PbGa2NpBr8 [P2/m] by r²SCAN+rVV10 → modulus of the Np atomic spin moment with SO coupling 2.85 μ_B
TiBi2O5 [Pnma] by r²SCAN shifted to the HSE06 gap + spin-orbit coupling → long-wavelength limit of the optical refractive index n_∞ 2.32, high-frequency dielectric constant 5.37, refractive index n (λ = 589 nm) 2.42, double refraction at long wavelengths 0.077, Δn at 589 nm 0.100, constringence 17
Co3La2Si [R-3m] by r2SCAN meta-GGA → Im ε_inter at ħω = 0.5 eV 44, Im ε_inter at ħω = 0.75 eV 38, Im ε_inter at ħω = 1 eV 38, Im ε_inter at ħω = 1.25 eV 37, Im ε_inter at ħω = 1.5 eV 30, Im ε_inter at ħω = 2 eV 27
In2BaO4 [Fd-3m] by r2SCAN meta-GGA → E_above_hull 65 meV atom⁻¹, cohesive energy 4.71 eV atom⁻¹, density 6.36 g/cm³